{"formula": "amorphous InGaZnO4 (cooled at 3 K/ps)", "case": "O atom (bonded to 2 Ga and 2 Zn; 3.39 Å from the defect) at interstitial H (charge -1; as a hydroxyl; nearest metals Ga at 2.4 Å, Zn at 2.5 Å, Zn at 2.6 Å, In at 2.7 Å and In at 2.8 Å)", "xc": "r2SCAN", "remark": "such values missed their lab check; a learned potential made the glass; metals trap two of the electrons, and in HSE06 such forms are almost never as stable as charge +1; includes a lasting rearrangement of the glass", "quadrupole coupling C_Q of ¹⁷O [MHz]": 2.57, "field-gradient asymmetry η": 0.54}